Simulation summary

| Compound | Space group | System | Method | Remark | Result |
|---|---|---|---|---|---|
| Co4Zn | I4/m | - | PET-OMat-S (machine-learned potential) | - | bulk modulus B0 172 GPa |
| LiCuAl2SeTe3 | P1 | - | PET-MAD-S 1.6 (machine-learned potential) | - | polycrystalline shear modulus in the Voigt-Reuss-Hill approximation 20.32 GPa; polycrystalline Young's modulus (Hill) 52.59 GPa; ω_max(Γ) of the simulation cell 365.4 cm⁻¹; enthalpy of mixing ΔH_mix from the C2 end members Cu₂Al₂SeTe₃ and Li₂Al₂SeTe₃ 4.305 meV/atom; Hill-averaged Poisson ratio 0.294; longitudinal sound velocity vl (polycrystalline) 3.921 km s⁻¹ |
| Al₂SiTi | No. 63 | - | DFT-r2SCAN | - | cell volume per atom 15.3 A^3/atom |
| CrNTi₂ | No. 166 | - | PBEsol+DMFT | - | theoretical electronic band gap 0.00 eV |
| In2Ga2AsP3 | Pm | - | PET-OMat-S (machine-learned potential) | - | ω_max(Γ) of the simulation cell 344.2 cm⁻¹ |
| Cr₂O₆SbSc | No. 146 | - | PBEsol+DMFT | not the ground state | maximum long-time d-shell magnetic moment in the paramagnetic phase 2.898 μ_B; largest unscreened (instantaneous) d-shell local moment 3.038 μ_B |
| NbPtRh₂ | No. 123 | - | DFT-PBEsol | - | theoretical electronic band gap 0.00 eV |
| AlAs₃BiGa₃ | No. 160 | - | DFT-r2SCAN | doubtful; metallic, and in good metals electrons carry most of the heat; the lattice part leaves out scattering by electrons, so may be too high | κL along the c axis at room temperature 6.867 W/m-K |
| ordered KNaS₀.₅Se₀.₅ | No. 99 | - | DFT-r2SCAN | - | unit-cell parameter a 4.654 angstrom; c 7.561 angstrom; mass density 2.385 g/cc; average nearest-neighbor distance 2.968 angstrom; Na–neighbour distance averaged over the 4 closest atoms 2.853 angstrom |
| moncheite (PtTe₂) | - | (0001) plane strained biaxially by -0.8% | DFT-r2SCAN | - | minimum optical phonon frequency ω_min at the Γ point (imaginary modes negative) 114.9 cm⁻¹ |
| Al₂Cd₂S₂Se₃ | No. 164 | - | r2SCAN+D3(BJ) | - | electron effective mass m* 0.32 m₀ |
| KRb3Pd2H4 | Amm2 | -1.6% uniaxial strain along [010] | MACE-MPA-0 (machine-learned potential) | without LO-TO splitting | ω_max(Γ) 1685 cm⁻¹ |
| C₂GaGeMo₄ | No. 187 | - | DFT-PBEsol | - | average DOS within approximately ±0.2 eV of the Fermi level 0.523 states/eV per atom; polycrystalline shear modulus in the Voigt-Reuss-Hill approximation 102.6 GPa; polycrystalline Young's modulus (Hill) 266.1 GPa; elastic constant C11 328.0 GPa; elastic constant C12 128.0 GPa; elastic constant C13 181.5 GPa |
| BaScTe₃ | No. 12 | - | DFT-r2SCAN | doubtful: it relaxed to a cell whose proportions differ from the given one's by over 8% | Debye temperature ΘD from the average sound velocity 148.7 K |
| ordered Mg₀.₅Zn₀.₅O | No. 156 | - | RPA@r2SCAN | - | relative total energy (P4/mmm phase taken as zero) 3.88 meV/atom |
| AlGa₄InSb₆ | No. 156 | -3% uniaxial deformation along [112̄0] | DFT-r2SCAN | - | unit-cell parameter a 4.390 angstrom; c 21.64 angstrom; mass density 5.402 g/cc; average nearest-neighbor distance 2.659 angstrom; shortest Sb–X distance (X in the first shell) 2.643 angstrom; distance from Sb to its farthest first-shell neighbor 2.821 angstrom |